Simulation summary

| Compound | Space group | System | Method | Remark | top zone-centre optical mode [cm-1] |
|---|---|---|---|---|---|
| Ti3MoPb2 | Cmmm | - | DFT-PBEsol | without LO-TO splitting | 284 |
| HfZr2NbTe8 | P2/m | - | rVV10 | without LO-TO splitting | 216 |
| PuRh3 | Pm-3m | +3.6% biaxial strain in the (111) plane | DFT-PBEsol | without LO-TO splitting | 187 |
| Zr2TiGe6 | C222 | - | PET-OMat-S (machine-learned potential) | without LO-TO splitting | 255 |
| Hf8V3CrIr4 | Pm-3m | - | PET-OMat-S (machine-learned potential) | without LO-TO splitting | 221 |
| Mg4Ni3In | P4/mmm | - | PET-OMat-S (machine-learned potential) | without LO-TO splitting | 321 |
| W4CoGaS8 | F-43m | - | MACE-MPA-0 (machine-learned potential) | without LO-TO splitting | 524 |
| Ru4NiSi5 | C2/m | - | SevenNet-l3i5 (machine-learned potential) | without LO-TO splitting | 340 |
| HfRh4Ag2Si | P4/mmm | - | DFT-HSE06 | without LO-TO splitting | 262 |
| Si2H2Cl4 | P21/c | at 2 GPa | DFT (LDA) | without LO-TO splitting | 2198 |
| RuPt4NiAl4 | Amm2 | - | DFT-PBEsol | without LO-TO splitting | 367 |
| Ni3Co4Ga | P4/mmm | - | PET-OMat-S (machine-learned potential) | without LO-TO splitting | 265 |
| MgIn7 | Fm-3m | - | SevenNet-l3i5 (machine-learned potential) | without LO-TO splitting | 92 |
| C16H12N2O8PtS4 | P-1 | at 8 GPa | HSE06+D3(BJ) | without LO-TO splitting | 3314 |
| ScGaInYN4 | Pm | - | DFT-PBEsol | without LO-TO splitting | 624 |
| Fe7Mn | Pmmm | - | DFT-PBEsol | without LO-TO splitting | 340 |
| HfFeCd4 | F-43m | - | SevenNet-l3i5 (machine-learned potential) | not the ground state; without LO-TO splitting | 257 |
| Hf2InP | P63/mmc | - | SevenNet-0 (machine-learned potential) | without LO-TO splitting | 337 |
| AcFeO6I | P312 | - | SevenNet-0 (machine-learned potential) | without LO-TO splitting | 543 |
| W2CoNiAl4 | P4/mmm | - | MACE-MPA-0 (machine-learned potential) | without LO-TO splitting | 318 |
| Al8P5Bi3 | Amm2 | - | PET-OMat-S (machine-learned potential) | without LO-TO splitting | 402 |
| WCu7 | Fm-3m | - | DFT-HSE06 | without LO-TO splitting | 238 |
| Co3Ni2Cu | P3m1 | - | PET-OMat-S (machine-learned potential) | without LO-TO splitting | 291 |
| Na3Ag3Bi2 | R-3m | - | MACE-MPA-0 (machine-learned potential) | without LO-TO splitting | 173 |
| Np | P4/nmm | +3% biaxial strain in the (001) plane | CHGNet 0.3.0 (machine-learned potential) | doubtful: it relaxed to a cell whose proportions differ from the given one's by over 8%; without LO-TO splitting | 148 |
| C5H5BrClN | Pca21 | at 1 GPa | rVV10 | without LO-TO splitting | 3158 |
| Tl2AlF6 | C2/m | - | DFT-PBEsol | without LO-TO splitting | 551 |
| Mn16PbGe | C2/m | - | PET-OMat-S (machine-learned potential) | without LO-TO splitting | 314 |
| LuInS3 | Cmc21 | - | PET-OMAD-S+D3(BJ) (machine-learned potential) | without LO-TO splitting | 355 |
| MnFeCoNi9 | P4mm | - | PET-OMat-S (machine-learned potential) | without LO-TO splitting | 283 |
| SrScAg2Ga2 | P-3m1 | - | SevenNet-l3i5 (machine-learned potential) | without LO-TO splitting | 167 |
| Ru3RhCo6 | P3m1 | - | MACE-MPA-0 (machine-learned potential) | without LO-TO splitting | 256 |